Comparing methods with experiment: density

BaIrO3 (C2/c). Calculations give 9.15 g/cm³ with DFT-r2SCAN and 9.28 g/cm³ with r2SCAN+rVV10. Measurements give 9.17 g/cm³ (6H, crystallographic density).

NH3SO3 (Pbca). Calculations give 2.22 g/cm³ with r2SCAN+rVV10. Measurements give 2.126 g/cm³ (298 K).

β-ThSi2. Calculations give 7.87 g/cm³ with r2SCAN+rVV10, 7.81 g/cm³ with DFT-r2SCAN and 7.79 g/cm³ with DFT-PBE. Experiment gives 7.828 g/cm³ (hexagonal, X-ray) and 7.78 g/cm³ (β, hexagonal, theoretical (X-ray) density).

NaPO3-I. Calculations give 2.54 g/cm³ with DFT-r2SCAN. In the lab it is 2.49 g/cm³ (anhydrous).

Y4Si3S12 (R3c). Calculations give 3.42 g/cm³ with DFT-r2SCAN. Experiment gives 3.5 g/cm³ (trigonal, X-ray density).

V4Al23 (P63/mmc). Calculations give 3.22 g/cm³ with DFT-r2SCAN. Measurements give 3.134 g/cm³ (X-ray).

antifluorite Rb2S (Fm-3m). Calculations give 2.86 g/cm³ with DFT-HSE06, 2.978 g/cm³ with DFT-PBEsol, 2.99 g/cm³ with HSEsol, 2.808 g/cm³ with DFT-PBE and 2.87 g/cm³ with DFT-r2SCAN. Experiment gives 2.91 g/cm³ (293 K), 2.912 g/cm³ (C1), 2.99 g/cm³ (fluorite, X-ray) and 2.9 g/cm³.

Bi-2212 (Sr2CaBi2Cu2O8) (I4/mmm). Calculations give 6.82 g/cm³ with DFT-r2SCAN, 6.94 g/cm³ with r2SCAN+rVV10 and 6.869 g/cm³ with PBE+D3(BJ). In the lab it is 6.4 g/cm³ (2212) and 6.5 g/cm³ (Bi-2212, approximate value, X-ray density).